{"formula": "Ni(CH2CHCH2)2* + H* → Ni(CH2CHCH2)* + CH3CHCH2* on Al/Ni-terminated NiAl(110) with 10.7 H/nm² precoverage", "case": "slab area 0.94 × 10⁻¹⁴ cm² per cell", "xc": "r²SCAN+rVV10//rev-vdW-DF2", "remark": "the same calculation in rev-vdW-DF2 missed its lab check on clean surfaces' barriers; the layer rearranges into a higher form than its reference, and a lower one may exist; the clean surface was searched harder than the layer", "ΔΔE_TS (covered − clean, each vs. gas phase) [eV]": 1.07}
{"formula": "a-Ga-Zn-O (cation ratio Ga:Zn = 1:2)", "case": "O atom (bonded to 4 Zn; 3.95 Å from the defect) at interstitial H (charge +1; as a hydroxyl; nearest metals Zn at 2.4 Å, Zn at 2.4 Å, Zn at 2.4 Å, Ga at 2.6 Å and Zn at 2.8 Å)", "xc": "LAK on r²SCAN geometries", "remark": "such values missed their lab check; a learned potential made the glass; includes a lasting rearrangement of the glass", "¹⁷O C_Q [MHz]": 1.77}
{"formula": "lone Zr adatom at a step of V(110) whose edge runs along a close-packed row", "xc": "PBEsol", "energy at the lower step edge relative to the terrace [eV]": -1.029}
{"formula": "gas-phase silylation Rh(Me-amd)(CO)2 + Si2H6 → Rh(SiH3)(CO)2 + SiH3N(C(CH3)(NCH3))(CH3)", "case": "Me-amd: N,N'-dimethylacetamidinate", "xc": "ωB97M-V//ωB97X-D3(BJ)", "remark": "not checked against measurements", "ΔHr(T = 298 K) [kJ mol⁻¹]": 16.8, "Gibbs free energy change for the reaction at 100 °C and 1 bar [kJ mol⁻¹]": 7.2, "Gibbs free energy change for the reaction at 200 °C and 1 bar [kJ mol⁻¹]": 4.7, "Gibbs free energy change for the reaction at 300 °C and 1 bar [kJ mol⁻¹]": 2.3, "Gibbs free energy change for the reaction at 400 °C and 1 bar [kJ mol⁻¹]": -0.1}
{"formula": "SiO2-covered Si(110)", "case": "Si atom (bonded to 1 H at 1.48 Å, 1 O at 1.77 Å and 2 Si at 2.29 to 2.30 Å; bonded to the added H; 1.0 Å into the Si from the interface) at interstitial H (charge +1; 0.1 Å into the amorphous SiO2 from the interface) in a stack", "xc": "PBEsol ΔSCF on HSE06 geometries", "remark": "atoms' shifts narrowly missed their lab check; one small model of the interface; the frozen core made Si's shifts 12% too large in test molecules", "Si 2p core-level shift (CLS) referenced to the same atom in the defect-free cell [eV]": 0.79, "Si 2p chemical shift due to initial-state effects, relative to the same atom in the defect-free system [eV]": 0.70, "final-state component of the Si 2p CLS vs. the same atom in the defect-free cell [eV]": 0.09}
{"formula": "CH3-terminated Si(111) (one CH3 per surface Si atom)", "case": "surface C atom (bonded to 3 H, and to C of the adsorbate; 0.9 Å above the adsorbate-free surface's top heavy atom) beside reacted CF2 (turned into C2H3F2 (with CH3 from the slab, on Si)), 0.87 nm⁻² coverage", "xc": "r²SCAN+rVV10", "remark": "other products may be lower", "distance from C to its nearest bonded H neighbour [angstrom]": 1.08, "length of the longest carbon–hydrogen bond [angstrom]": 1.09, "C–C(adsorbate) bond length [angstrom]": 1.49}
{"formula": "a-In-Ga-O (cation ratio In:Ga = 1:1)", "case": "In atom (bonded to 6 O; 2.24 Å from the defect) at an O vacancy (charge +2; the missing O was bonded to 1 In and 2 Ga; nearest metals In at 2.2 Å, Ga at 2.4 Å, Ga at 2.8 Å, In at 2.9 Å and In at 3.4 Å)", "xc": "r2SCAN", "remark": "such values missed their lab check, which had only other elements; a learned potential made the glass; includes a lasting rearrangement of the glass", "¹¹⁵In quadrupolar coupling constant C_Q [MHz]": 219, "quadrupolar asymmetry parameter ηQ": 0.59}
{"formula": "amorphous oxide with a metal composition of In:Ga:Zn = 10:1:1", "case": "Ga atom (with a share of the trapped electrons; neighbours O at 1.85, 1.90 and 1.94 Å; nearest metal Ga at 2.67 Å; 1.68 Å from the defect) at an O vacancy (charge 0; the missing O was bonded to 2 Ga and 1 Zn; nearest metals Ga at 1.5 Å, Ga at 1.7 Å, Zn at 2.1 Å, Ga at 3.2 Å and In at 3.5 Å)", "xc": "HSE06 ΔSCF on r²SCAN geometries", "remark": "not checked against measurements; a learned potential made the glass; it may ionize in a larger cell", "ΔBE(Ga 2p) relative to the Ga mean in the defect-free film [eV]": -0.81}